Computed values

crystal; space group; system; method; remark; result; observed
PdNiCuIn; I-4m2; -; rMS-RPBEl; -; "density of states within about 0.2 eV of the Fermi level 0.342 states/eV per atom; mean Fermi velocity 7.540 10⁵ m/s"; -
CoCu5; Cmmm; -; HSE; -; "density of states within about 0.2 eV of the Fermi level 0.246 states/eV per atom; spin polarisation near the Fermi level -8.58 %; largest spin moment on one atom 2.000 μB"; -
CoMn2Ni; P4/mmm; -; r2SCAN+SOC; not the ground state; "density of states within about 0.2 eV of the Fermi level 1.193 states/eV per atom; largest spin moment on one atom 3.156 μB; largest orbital moment on one atom, in size 0.051 μB"; -
BaLa2Pt; R3m; -; HSE12s; -; "density of states within about 0.2 eV of the Fermi level 1.093 states/eV per atom; mean Fermi velocity 1.946 10⁵ m/s"; -
RhPd2Sn; P4/mmm; keeping the RhNi2Sn lattice; r²SCAN; -; "density of states within about 0.2 eV of the Fermi level 0.769 states/eV per atom; mean Fermi velocity 3.547 10⁵ m/s"; -
Sc2HfN; Immm; -; HSE; -; "density of states within about 0.2 eV of the Fermi level 0.466 states/eV per atom; mean Fermi velocity 3.900 10⁵ m/s"; -
Hg2GePbBi4; I-4; -; r2SCAN+SOC; -; density of states within about 0.2 eV of the Fermi level 0.186 states/eV per atom; -
VWSi2C4; P3m1; -; HSE; -; density of states within about 0.2 eV of the Fermi level 0.232 states/eV per atom; -
MgNbCu4; F-43m; -; r²SCAN; -; "density of states within about 0.2 eV of the Fermi level 0.735 states/eV per atom; Drude plasma energy (mean over directions) 3.373 eV; resistivity times mean free path, ρλ (mean over directions) 13.76 10⁻¹⁶ Ω m²"; -
Ag; Fm-3m; +3% biaxial strain in the (111) plane, other dimensions held; optB86b-vdW; -; "density of states within about 0.2 eV of the Fermi level 0.278 states/eV per atom; mean Fermi velocity 13.92 10⁵ m/s; Drude plasma energy (mean over directions) 8.933 eV; Drude plasma energy (in the basal plane) 8.896 eV; Drude plasma energy (along c) 9.008 eV; resistivity times mean free path, ρλ (mean over directions) 8.770 10⁻¹⁶ Ω m²"; unstrained Ag (Fm-3m): plasma energy 9.2 eV (optical constants), plasma energy 9.2 eV (Drude plasma energy), plasma energy 9.1 eV (300 K, infrared Drude fit)
ScNb2Mn3; P4/mmm; at a pressure of 8 GPa; HSE12s; doubtful: the cells may be in different spin or electronic states, so their differences needn't come from the stated change; "density of states within about 0.2 eV of the Fermi level 0.608 states/eV per atom; spin polarisation near the Fermi level -20.59 %; largest spin moment on one atom 4.156 μB"; -
WCu2Al; P4mm; -; HSE; -; "density of states within about 0.2 eV of the Fermi level 0.316 states/eV per atom; mean Fermi velocity 5.879 10⁵ m/s"; -